Simulation summary

| compound | space group | case | theory | remark | magnetic moment [μB per atom] |
|---|---|---|---|---|---|
| NiMgO₂ | I4₁/amd, tetragonal | (001)-plane biaxial strain: -1% | LDA | not the ground state | 0.24 |
| FeCaOTe | P2₁/m, monoclinic | - | r2SCAN+rVV10 | - | 0.00 |